We ran PBEsol on r2SCAN geometries on an N vacancy (in the electrode's outer plane; nearest its centre are Ti at 2.1 Å, Ti at 2.3 Å and Ti at 2.3 Å) in a stack of amorphous Ta2O5 between TiN(001) electrodes with 5.2 more O per nm² (remark: atoms' shifts narrowly missed their lab check; one small model of the interface) and found that its initial-state N 1s binding-energy shift caused by the defect (mean over 2 atoms 2.9 Å from the defect's centre, the lower in value of 2 sorts there) is 0.08 eV, its initial-state N 1s binding-energy shift caused by the defect (mean over 2 atoms 2.9 Å from the defect's centre, the higher in value of 2 sorts there) is 0.17 eV, its initial-state N 1s binding-energy shift caused by the defect (mean over 3 atoms 3.0 Å from the defect's centre, the lower in value of 2 sorts there) is -0.02 eV, its initial-state N 1s binding-energy shift caused by the defect (one atom 3.0 Å from the defect's centre, the higher in value of 2 sorts there) is 0.02 eV and its initial-state O 1s binding-energy shift caused by the defect (one atom 3.1 Å from the defect's centre) is -0.01 eV.